Calculated properties

Task: estimate the MS-PBEl result for the Ba-Pt-Hg-Sn compound Ba2Pt3HgSn4 (P-4m2, #115).
Answer: cell volume per atom 24.9 Å^3/atom